Simulation summary

Q: What does r2SCAN+rVV10 give for non-polar orthorhombic (Pbcn) HfO2 with Sc on 3.12% of the cation sites and H on 1.56% of the anion sites (stress-free, one quasi-random Hf31ScO63H cell)?
A: The effective coordination of Sc atoms is 5.8, the mean bond length around Sc is 2.096 Å, the effective coordination of Hf atoms is 5.8, the mean bond length around Hf is 2.080 Å, the effective coordination of O atoms is 2.9 and the mean bond length around O is 2.079 Å.

Q: What does r2SCAN+rVV10 give for Sc-substituted polar orthorhombic Hf$_{0.5}$Zr$_{0.5}$O$_2$ with Sc on 12.5% of cation sites and 3.12% of the O sites vacant to compensate it (coherent with the (001) plane of the polar phase at -2% biaxial strain, in its own most stable orientation, one SQS supercell (Hf$_{14}$Zr$_{14}$Sc$_4$O$_{62}$))?
A: The effective coordination of Sc atoms is 6.2, the mean bond length around Sc is 2.127 Å, the effective coordination of Hf atoms is 6.6, the mean bond length around Hf is 2.121 Å, the effective coordination of Zr atoms is 6.5 and the mean bond length around Zr is 2.132 Å.